Formula; Space group; System; Method; Result; experiment
ordered CdS0.6Se0.4; Immm, #71; -; DFT-HSE06; "a 3.918 angstrom; unit-cell parameter b 5.557 angstrom; c lattice constant 19.64 angstrom; crystal density 6.338 g/cc; average nearest-neighbor distance 2.740 angstrom; min. Cd–1NN distance 2.725 angstrom"; -
ordered Ga0.875Al0.125Se0.625S0.375; P3m1, #156; shear strain of +4.5% between the [1-100] and [11-20] directions; rev-vdW-DF2; "hole effective mass mh* harmonically averaged over directions 0.298 m0; E_strain 5.412 meV atom⁻¹; shearing stress (τ) 1.618 GPa"; -
TiNbAu8; P4/m, #83; -; DFT-PBEsol; "average DOS within approximately ±0.2 eV of the Fermi level 0.844 states/eV per atom; spin polarisation near the Fermi level 19.66 %; largest on-site spin moment 0.287 μ_B"; -
LaGe; Cmcm, #63; -; HISS; theoretical bandgap 0.00 eV; LaGe (Pnma): band gap 0 eV (metallic, no gap)
TaNbWMo; F-43m; -; DFT-HSE06; "elastic stiffness constant C44 43.35 GPa; Poisson's ratio νH in the Hill approximation 0.384; aggregate compressional wave velocity VP 4.922 km s⁻¹; S-wave velocity of the polycrystalline material 2.136 km s⁻¹; elastic-constant Debye temperature TD 281.7 K"; -
CaZrPb2O6; F-43m, #216; -; SevenNet-l3i5 (machine-learned potential); atomic volume 15.1 Å³ per atom; -
Ti2FeN; R-3m; -; DFT-HSE06; net magnetic moment μ 0.33 Bohr magnetons per atom; -
SrLa2RuO6; R-3, #148; -; LAK; net magnetic moment μ 0.20 Bohr magnetons per atom; -